First-principles data

Calculations on the gas-phase dissociative ionization e⁻ + TiF4 → TiF3⁺ + F + 2 e⁻ with PBE0-D3(BJ)//ωB97X-D3(BJ) (remark: not checked against measurements) yield a thermochemical onset at 0 K of 14.96 eV.
Calculations on the gas-phase ion-pair formation e⁻ + Sb(CF3)2 → Sb(CF3)⁻ + CF3⁺ + e⁻ with r2SCAN-D4//ωB97X-D3(BJ) (remark: not checked against measurements) yield a thermochemical onset at 0 K of 9.38 eV.
Calculations on the gas-phase dissociative electron attachment e⁻ + InMe2(OSiMe3) → InMe2⁻ + OSiMe3 with ωB97M-V//ωB97X-D3(BJ) (remark: not checked against measurements) yield a thermochemical onset at 0 K of 2.98 eV.
Calculations on the gas-phase dissociative ionization e⁻ + Si(NMe2)3(OiPr) → Si(NMe2)2(OiPr) + NMe2⁺ + 2 e⁻ with PBE0-D3(BJ)//ωB97X-D3(BJ) (remark: not checked against measurements; a ground state's spin is unsure; the ion is taken intact, though it has a lower isomer) yield a thermochemical onset at 0 K of 12.74 eV.
Calculations on the gas-phase dissociative electron attachment e⁻ + ZrCl2(NMe2) → ZrCl2 + NMe2⁻ with r2SCAN-D4//ωB97X-D3(BJ) (remark: not checked against measurements) yield a thermochemical onset at 0 K of 3.56 eV.
With ωB97M-V//ωB97X-D3(BJ), we obtain for the gas-phase dissociative electron attachment e⁻ + CoI(CO)3 → Co(CO)3 + I⁻ (remark: not checked against measurements; a ground state's spin is unsure) a thermochemical onset at 0 K of -0.47 eV.
With ωB97M-V//ωB97X-D3(BJ), we obtain for O⁻ formation from gaseous POBr₂ by electron-induced ion-pair dissociation, leaving PBr₂⁺ (remark: not checked against measurements) a thermochemical onset at 0 K of 11.70 eV.
With ωB97M-V//ωB97X-D3(BJ), we obtain for the dissociation of an isolated SbOF₃ molecule into SbOF₂ and F⁻ upon capture of a free electron (remark: not checked against measurements; unsure, as CCSD(T) disagrees) a thermochemical onset at 0 K of 0.20 eV.
Calculations on the gas-phase dissociative electron attachment e⁻ + ZnH(OMe) → ZnH + OCH3⁻ with B2GP-PLYP-D3(BJ)//ωB97X-D3(BJ) (remark: not checked against measurements) yield a thermochemical onset at 0 K of 2.23 eV.
With ωB97M-V//ωB97X-D3(BJ), we obtain for the gas-phase ion-pair formation e⁻ + Zn(MeCp)2 → Zn(MeCp)⁺ + MeCp⁻ + e⁻ (remark: not checked against measurements) a thermochemical onset at 0 K of 8.24 eV.
Calculations on the gas-phase dissociative ionization e⁻ + Ir(C5Me5)(C2H4) → Ir(C2H4)⁺ + C5Me5 + 2 e⁻ with B2GP-PLYP-D3(BJ)//ωB97X-D3(BJ) (remark: not checked against measurements) yield a thermochemical onset at 0 K of 12.05 eV.
With r2SCAN-D4//ωB97X-D3(BJ), we obtain for the gas-phase dissociative ionization e⁻ + AsH(NMe2) → As(NMe2) + H⁺ + 2 e⁻ (remark: not checked against measurements; a ground state's spin is unsure) a thermochemical onset at 0 K of 16.51 eV.